The vacancy–B complex (V_{C}–B_{C}) in 3C-SiC (F-43m) (3C polytype, charge +1, Cs symmetry, atom: the defect's B, with 4 Si as neighbours) was studied in r2SCAN, where its largest eigenvalue of the on-site force-constant matrix (all other atoms held fixed) equals 29.1 eV/Å², its intermediate principal value of the onsite force-constant tensor Φ_ii (all other atoms clamped) equals 27.3 eV/Å² and its smallest eigenvalue of the on-site force-constant matrix with all other atoms held fixed equals 20.4 eV/Å².
Within r2SCAN, the N–Mg complex (N_{O}–Mg_{Zr}) in baddeleyite (ZrO2) (charge 0, at a 3-fold site of O, C1 symmetry, atom: the defect's N, with 1 O, 2 Zr and 1 Mg as neighbours) is found to have a largest eigenvalue of the on-site force-constant matrix (all other atoms held fixed) of 32.9 eV/Å², an intermediate principal value of the onsite force-constant tensor Φ_ii (all other atoms clamped) of 15.1 eV/Å² and a smallest eigenvalue of the on-site force-constant matrix with all other atoms held fixed of 7.30 eV/Å².